Calculated properties

Au3Sn [Pmmn] was studied in vdW-DF3-opt1, where its near-Fermi-level density of states (DOS, window half-width ≈ 0.2 eV) equals 0.248 states/eV per atom.